MVS gives ScTaN2O (Ima2) a theoretical energy gap of 1.6 eV.

GAM predicts that a (100) slab of Ni4ZnAl (C2/m, monoclinic) (15.3 Å thick film) (remark: doubtful: it includes the strain energy of another functional's geometry) has a surface energy γ of 2.2 J m⁻².